Computed values

We ran transition-state theory on optB88-vdW//r2SCAN+rVV10 on the reaction [C4H9S]* + AlHMe2 → Me* + [C4H9S]AlHMe (AlHMe2 = hydridodimethylaluminium) at a full inhibitor layer of butanethiol (bound by BuSH → C4H9S* + ½ H2; 5.6 per nm²) on bare (100) face of TiN (at a gas pressure of 10 Pa, in a 1.78 nm² simulation cell) (remark: not checked against measurements; from a constrained structure, not a true saddle; other bonds change too; the reference layer relaxed to a lower form; the top may be a constrained point on the way into the layer; with estimated vibrations) and found that its log10 of the reaction probability at 250 °C is -13.1.
When the reaction Mo(C6H6)2 → C12H11Mo* + H* (by C-H scission) at a full inhibitor layer of aniline (bound by aniline → C6H6N* + ½ H2; 2.7 per nm²) on bare W(110) (1.48 nm² cell, gas at 10 Pa) is calculated with transition-state theory on optB88-vdW//r2SCAN+rVV10 (remark: not checked against measurements; a structure isn't fully relaxed; the inhibitors move aside, over an unknown barrier; with estimated vibrations), the log10 of the reaction probability at 250 °C is -8.1.
When the reaction O-H* + Cu(hfac)2 → O-Cu(hfac)* + Hhfac (Cu(hfac)2 = bis(hexafluoroacetylacetonato)copper) at a full inhibitor layer of (dimethylamino)trimethylsilane (bound by SiMe3(NMe2) + H* → SiC3H9* + C2H7N; 0.7 per nm²) on methylated a-SiO$_2$ representing SiOCH, with surface densities of 2.8 nm⁻² for Si-CH$_3$ and 1.4 nm⁻² for OH (at a gas pressure of 10 Pa, in a 1.45 nm² simulation cell) is calculated with transition-state theory on ωB97M-V//r2SCAN+rVV10 (remark: not checked against measurements; no saddle was found; one patch of a glass that a learned potential made; the products lie above the transition state; the slab may have a lower form; with estimated vibrations), the log10 of the reaction probability at 250 °C is -11.1.
When the reaction O-H* + GaCl3 → O-GaCl2* + HCl on amorphous HfO$_2$ with 6.7 OH per 100 Å² of surface (at a gas pressure of 10 Pa, in a 1.19 nm² simulation cell) is calculated with transition-state theory on HSE06-D3(BJ)//r2SCAN+rVV10 (remark: r2SCAN+rVV10 missed its lab check on sticking probabilities; a lower path may exist; an upper limit; one patch of a glass that a learned potential made; the products lie above the transition state; the saddle covers only an earlier part of the step; with estimated vibrations), the log10 of the reaction probability at 250 °C is 0.0.
When the reaction Ru(EtCp)2 → C14H17Ru* + H* (by C-H scission; Ru(EtCp)2 = bis(ethylcyclopentadienyl)ruthenium) at a full inhibitor layer of butanethiol (bound by BuSH → C4H9S* + ½ H2; 5.9 per nm²) on bare Cu(100) (1.01 nm² cell, gas at 10 Pa) is calculated with transition-state theory on rev-vdW-DF2//r2SCAN+rVV10 (remark: not checked against measurements; a surface atom is drawn up, over an unknown barrier; from a constrained structure, not a true saddle; its electronic state is in doubt; with estimated vibrations), the log10 of the reaction probability at 250 °C is -40.2.
When the reaction C11H19O2* + H2O → Hthd + OH* at a full inhibitor layer of 2,2,6,6-tetramethyl-3,5-heptanedione (enol) (bound by Hthd + NH2* → C11H19O2* + NH3; 1.7 per nm²) on a-Si$_3$N$_4$ with 4.3 NH$_2$/nm² and 4.3 NH/nm² (at a gas pressure of 10 Pa, in a 1.16 nm² simulation cell) is calculated with transition-state theory on ωB97M-V//r2SCAN+rVV10 (remark: r2SCAN+rVV10 missed its lab check on layers' densities and losses; its edge-sharing tetrahedra may be unusually reactive; one patch of a glass that a learned potential made; the slab has a lower form), the log10 of the reaction probability at 250 °C is -13.2.
When the reaction Ru(acac)3 → Ru(acac)2* + acac* (Ru(acac)3 = tris(acetylacetonato)ruthenium) on pristine cubic TaN(100), distorted (at a gas pressure of 10 Pa, in a 1.54 nm² simulation cell) is calculated with transition-state theory on r2SCAN+rVV10 (remark: this method missed its lab check on sticking probabilities; a structure isn't fully relaxed; from a constrained structure, not a true saddle; the ideal slab's distortion is peculiar to this cell; with estimated vibrations), the log10 of the reaction probability at 250 °C is 0.0.
We ran transition-state theory on optB88-vdW//r2SCAN+rVV10 on the reaction MoF6 → MoF4* + F* + F* at a full inhibitor layer of bis(dimethylamino)dimethylsilane (bound by SiMe2(NMe2)2 → SiC6H17N2* + ½ H2; 2.0 per nm²), less one molecule per cell, on bare Mo(110) slab (at a gas pressure of 10 Pa, in a 1.54 nm² simulation cell) (remark: not checked against measurements; an upper limit; with estimated vibrations) and found that its log10 of the reaction probability at 400 °C is 0.0.
We ran transition-state theory on HSE06-D3(BJ)//r2SCAN+rVV10 on the reaction Si-H* + Hf(NEtMe)4 → Si-Hf(NEtMe)3* + HNEtMe (Hf(NEtMe)4 = tetrakis(ethylmethylamido)hafnium) on Si(110), with one H on each top Si atom (1.25 nm² cell, gas at 10 Pa) (remark: r2SCAN+rVV10 missed its lab check on sticking probabilities; a higher saddle may lie on the way) and found that its log10 of the reaction probability at 250 °C is -5.7.
When the reaction O-H* + SiCl4 → O-SiCl3* + HCl on amorphous Al$_2$O$_3$ with 7.2 OH per 100 Å² of surface (at a gas pressure of 10 Pa, in a 1.11 nm² simulation cell) is calculated with transition-state theory on r2SCAN+rVV10 (remark: this method missed its lab check on sticking probabilities; a lower path may exist; an adduct forms first, over the path's highest saddle; one patch of a glass that a learned potential made; other bonds change too; the slab has a lower form), the log10 of the reaction probability at 250 °C is -1.1.
When the reaction O-H* + Hf(NMe2)4 → O-Hf(NMe2)3* + HNMe2 (Hf(NMe2)4 = tetrakis(dimethylamido)hafnium) at a full inhibitor layer of bis(dimethylamino)dimethylsilane (bound by SiMe2(NMe2)2 + H* → SiC4H12N* + C2H7N; 2.0 per nm²) on amorphous MoO3 with 4.1 OH per nm² (a model of molybdenum's native oxide) (1.46 nm² cell, gas at 10 Pa) is calculated with transition-state theory on HSE06-D3(BJ)//r2SCAN+rVV10 (remark: not checked against measurements; from a constrained structure, not a true saddle; one patch of a glass that a learned potential made; the true top may be higher; with estimated vibrations), the log10 of the reaction probability at 250 °C is 0.0.
When the reaction MoO2Cl2 → MoO2Cl* + Cl* at a full inhibitor layer of bis(dimethylamino)dimethylsilane (bound by SiMe2(NMe2)2 → SiC4H12N* + C2H6N*; 1.3 per nm²), less one molecule per cell, on clean C54-TiSi$_2$(001) surface (at a gas pressure of 10 Pa, in a 1.57 nm² simulation cell) is calculated with transition-state theory on rev-vdW-DF2//r2SCAN+rVV10 (remark: not checked against measurements; an upper limit; its electronic state is in doubt; the slab has a lower form; with estimated vibrations), the log10 of the reaction probability at 400 °C is 0.0.
When the reaction [C6H6N]* + HfCl4 → Cl* + [C6H6N]HfCl3 at a full inhibitor layer of aniline (bound by aniline → C6H6N* + ½ H2; 4.3 per nm²), less one molecule per cell, on bare NiAl(110) (0.92 nm² cell, gas at 10 Pa) is calculated with transition-state theory on optB88-vdW//r2SCAN+rVV10 (remark: not checked against measurements; from a constrained structure, not a true saddle; with estimated vibrations), the log10 of the reaction probability at 250 °C is -1.9.
When the reaction O-H* + Ru(EtCp)(dmpd) → O-Ru(EtCp)* + Hdmpd (Ru(EtCp)(dmpd) = (2,4-dimethylpentadienyl)(ethylcyclopentadienyl)ruthenium) on amorphous TiO$_2$ with 4.1 OH per 100 Å² of surface (at a gas pressure of 10 Pa, in a 1.46 nm² simulation cell) is calculated with transition-state theory on HSE06-D3(BJ)//r2SCAN+rVV10 (remark: r2SCAN+rVV10 missed its lab check on sticking probabilities; a lower path may exist; one patch of a glass that a learned potential made), the log10 of the reaction probability at 250 °C is -1.6.
We ran transition-state theory on HSE06-D3(BJ)//r2SCAN+rVV10 on the reaction Ru(PhEt)* + H2 → Ru(H2)* + PhEt (with the co-reactant's H-H bond parted) on AlN(0001), with NH2 on three in four of the top Al atoms and NH3 on the rest, carrying the product of Ru(PhEt)(Et-chd) → Ru(PhEt)* + Et-chd (at a gas pressure of 10 Pa, in a 1.00 nm² simulation cell) (remark: not checked against measurements; a higher saddle may lie on the way; a lower path may exist; the polar slab has an unscreened field; the precursor's own reaction is doubtful) and found that its log10 of the reaction probability at 250 °C is -9.4.
We ran transition-state theory on r2SCAN+rVV10 on the reaction MoO2Cl2 → MoO2Cl* + Cl* at a full inhibitor layer of (dimethylamino)trimethylsilane (bound by SiMe3(NMe2) → SiC3H9* + C2H6N*; 1.1 per nm²), less one molecule per cell, on Ru(0001) with a (2×2) overlayer of 0.25 ML O in hcp hollow sites (at a gas pressure of 10 Pa, in a 1.76 nm² simulation cell) (remark: not checked against measurements; an upper limit; with estimated vibrations) and found that its log10 of the reaction probability at 400 °C is 0.0.
We ran transition-state theory on rev-vdW-DF2//r2SCAN+rVV10 on the reaction MoF6 → MoF6* (in which the surface's Si-Ge bond parts) on Si$_{0.5}$Ge$_{0.5}$(100) with OH on the Si end and H on the Ge end of each dimer, placed on alternate sides of the row (at a gas pressure of 10 Pa, in a 1.22 nm² simulation cell) (remark: this method missed its lab check on sticking probabilities; a spin crossing wasn't calculated; its electronic state is in doubt; one random arrangement of the alloy; the path was followed in a higher electronic state; with estimated vibrations) and found that its log10 of the reaction probability at 250 °C is -3.0.
We ran transition-state theory on optB88-vdW//r2SCAN+rVV10 on the reaction Ru(cymene)(C6H7)* + H2 → Ru(C6H7)(H2)* + cymene (with the co-reactant's H-H bond parted) on Cu2O(100) with 5.6 bridging OH per nm² (a model of copper's native oxide), carrying the product of Ru(cymene)(chd) → C16H21Ru* + H* (by C-H scission, and then H2O leaves to the gas, taking the surface's OH with it) (at a gas pressure of 10 Pa, in a 1.43 nm² simulation cell) (remark: not checked against measurements; a lower path may exist; from a constrained structure, not a true saddle; the precursor's own reaction is doubtful; with estimated vibrations) and found that its log10 of the reaction probability at 250 °C is -15.5.